formula	space group	case	method	remark	result
h-YInO₃	-	-	MACE-MPA-0 (machine-learned potential)	-	energy of formation -2.73 eV per atom
monoclinic BaSiP₂O₈	C2/m	substitutional Br on the O site (BrO) (4-fold site), 1 in every 24 substituted	TASK	-	net spin moment of the cell 1.001 μB; largest spin moment on one atom 0.332 μB
PtZn3	I4/mmm	Ag substituting for Pt, 1 in 9	r²SCAN+SOC	-	density of states within about 0.4 eV of the Fermi level 0.206 states/eV per atom
hexagonal Mn₃Ge	P6₃/mmc	-	PBEsol+DMFT	-	largest lasting moment of a d shell in the paramagnet 1.558 μB; largest instantaneous moment of a d shell 2.435 μB; mass enhancement of the quasiparticles 3.661
Hf2S3Se	Pm	-	GLLB-SC	-	hole mass (harmonic mean over directions) 0.378 m_e
hexagonal Mg₃RuPd₂Ge₃	P6̄2m	-	r2SCAN	-	density of states within about 0.4 eV of the Fermi level 0.414 states/eV per atom
rhombohedral Cd₃HgS₂Te₂	R3m	substitutional I on the Te site (ITe) (next to 1 Cd and 3 Hg), 1 in every 8 substituted	r2SCAN	-	substitution energy 0.23 eV
cubic Y₂ZnAl (110)	Fm3̄m	film thickness 10.0 Å	r2SCAN	-	surface energy 1.20 J/m²
rhombohedral ordered ScAs₀.₅Sb₀.₅ (112̄0)	R3̄m	film thickness 3.9 Å	PBEsol	-	calculated smallest direct gap 0.793 eV
In7P3As4	R3	Sn substituting for As (site 2 of 2), 1 in 8	HSE06	doubtful	net spin moment of the cell 0.250 μB; largest spin moment on one atom 0.043 μB
tetragonal InGaAl₂N₄	I4̄2m	neutral vacancy on the Al sublattice (VAl), 32-atom supercell	r2SCAN	-	net spin moment of the cell 1 μB; largest spin moment on one atom 0.216 μB
hexagonal Sc₈Se	P6̄2m	neutral Sc self-interstitial (Scᵢ), supercell size: 27 atoms, chemical potential limit: Se-rich	TPSS	doubtful: it includes the strain energy of another functional's geometry	defect formation energy 3.20 eV
tetragonal Ca₂AgCu₃Sn₄	P4̄m2	neutral vacancy on the Ca sublattice (VCa), 30-atom supercell	PBEsol	-	density of states within about 0.4 eV of the Fermi level 0.436 states/eV per atom
rhombohedral Ga₄Al₂PBi₅	R3	-	PET-OMat-S (machine-learned potential)	-	elastic constant C44 18.25 GPa; highest zone-centre vibration of the computed cell 293.8 cm⁻¹; Poisson's ratio (Hill average) 0.264; longitudinal speed of sound in a polycrystal 3.306 km/s; transverse speed of sound in a polycrystal 1.872 km/s; elastic Debye temperature 196.8 K
Mg2Au4AgAl	R-3m	(11-20) surface, 6.8 Å film	r2SCAN	-	density of states within about 0.2 eV of the Fermi level 0.365 states/eV per atom
tetragonal NbMoO₄	I4̄m2	neutral antisite Mo on the Nb sublattice (MoNb), 30-atom supercell	r2SCAN	-	density of states within about 0.4 eV of the Fermi level 0.295 states/eV per atom